Simulation summary

crystal	space group	case	method	remark	result
AlCo4Hf3	R-3m	-	HSE06	-	elastic constant C13 54.47 GPa; elastic constant C33 255.0 GPa; elastic constant C44 85.54 GPa; largest spin moment on one atom 1.521 μB; Poisson's ratio (Hill average) 0.195; longitudinal speed of sound in a polycrystal 4.820 km/s
MnPt4Zn	P4/mmm	-	HSE06	not the ground state	elastic constant C13 162.9 GPa; elastic constant C33 275.1 GPa; elastic constant C44 83.00 GPa; largest spin moment on one atom 4.344 μB; Poisson's ratio (Hill average) 0.332; longitudinal speed of sound in a polycrystal 4.295 km/s
Cd2Mg3Te6Zn	P3m1	-	r2SCAN	-	elastic constant C13 26.08 GPa; elastic constant C33 72.36 GPa; elastic constant C44 12.14 GPa; Poisson's ratio (Hill average) 0.338; longitudinal speed of sound in a polycrystal 3.560 km/s; transverse speed of sound in a polycrystal 1.762 km/s
La2S2HF	P-6m2	on the lattice of La2Se2HF	r2SCAN	-	elastic constant C13 21.03 GPa; elastic constant C33 103.0 GPa; elastic constant C44 33.35 GPa; Poisson's ratio (Hill average) 0.252; longitudinal speed of sound in a polycrystal 4.806 km/s; transverse speed of sound in a polycrystal 2.766 km/s
AlCo4Pt4	I4/mmm	-	r2SCAN	-	elastic constant C13 171.8 GPa; elastic constant C33 299.3 GPa; elastic constant C44 123.7 GPa; largest spin moment on one atom 2.047 μB; orbital moment of the most magnetic element 0.059 μB; Poisson's ratio (Hill average) 0.309
CsPbSb	P63mc	-	vdW-DF-C09	-	elastic constant C13 15.21 GPa; elastic constant C33 35.29 GPa; elastic constant C44 15.51 GPa; Poisson's ratio (Hill average) 0.284; longitudinal speed of sound in a polycrystal 2.494 km/s; transverse speed of sound in a polycrystal 1.371 km/s
Cr4Ga3Hf	P4/mmm	-	r2SCAN	-	elastic constant C13 70.81 GPa; elastic constant C33 181.1 GPa; elastic constant C44 99.51 GPa; largest spin moment on one atom 3.172 μB; Poisson's ratio (Hill average) 0.225; longitudinal speed of sound in a polycrystal 4.850 km/s
CGaW2	R3m	keeping the Nb2GaC lattice	r2SCAN	-	elastic constant C13 89.69 GPa; elastic constant C33 235.3 GPa; elastic constant C44 65.13 GPa; Poisson's ratio (Hill average) 0.273; longitudinal speed of sound in a polycrystal 4.150 km/s; transverse speed of sound in a polycrystal 2.318 km/s
CaO6SeSn	P312	-	r2SCAN	-	elastic constant C13 56.08 GPa; elastic constant C33 124.8 GPa; elastic constant C44 47.40 GPa; Poisson's ratio (Hill average) 0.283; longitudinal speed of sound in a polycrystal 6.280 km/s; transverse speed of sound in a polycrystal 3.456 km/s
CGaLi	P63/mmc	-	PBEsol	-	elastic constant C13 14.28 GPa; elastic constant C33 58.39 GPa; elastic constant C44 29.61 GPa; Poisson's ratio (Hill average) 0.250; longitudinal speed of sound in a polycrystal 5.931 km/s; transverse speed of sound in a polycrystal 3.426 km/s
ordered BeZnS1.5Se0.5	P3m1	-	PBEsol	-	elastic constant C13 44.81 GPa; elastic constant C33 173.2 GPa; elastic constant C44 37.38 GPa; Poisson's ratio (Hill average) 0.278; longitudinal speed of sound in a polycrystal 5.953 km/s; transverse speed of sound in a polycrystal 3.300 km/s
CoLaPSi	P4/nmm	keeping the LaIrSiP lattice	PBEsol	-	elastic constant C13 37.37 GPa; elastic constant C33 92.04 GPa; elastic constant C44 33.32 GPa; largest spin moment on one atom 0.416 μB; Poisson's ratio (Hill average) 0.235; longitudinal speed of sound in a polycrystal 4.831 km/s